Computed values

hydroxylated α-Al2O3(0001), with 15.3 bridging OH per nm², recoil ejection of H from the surface, kick along the outward normal to the H atom, which has 1 H-O bond to the surface and is outermost, 1.37 nm² cell at 0 K / RPBE on r²SCAN geometries (remark: not checked against measurements) / frozen-atom removal energy (to take neutral H far away with every atom frozen): 4.78 eV